DFT results

r²SCAN+U with independent particles and HSE06's gap, where absorption reaches 1 per μm gives Sr2CeO4 (distrontium cerate) (space group Pbam, no. 55) (gap: HSE06, wavelength: 589, thickness: 500) (remark: by direct transitions alone, 0.10 eV above the indirect gap) a photon energy at which the absorption coefficient reaches 1 μm⁻¹ of 4.28 eV.